DFT results

Task: estimate the r2SCAN result for diffusion of the Al vacancy along the Σ11 (113)[1-10] symmetric tilt grain boundary in L12 Al3Sc (remark: not checked against measurements).
Answer: segregation energy referenced to the identical defect in bulk Al$_3$Sc (negative values favor segregation) -0.01 eV

Task: estimate the PBEsol result for diffusion of the Sc vacancy along the coincidence interface of Al3Sc(111) with N-terminated TiN(111) (1:4 supercell match, relative rotation 0°, with the strain (-3.4% and -3.4%) applied to TiN) (remark: the same calculation in r2SCAN missed its lab check; an idealized interface).
Answer: segregation energy referenced to the identical defect in bulk Al$_3$Sc (negative values favor segregation) -0.26 eV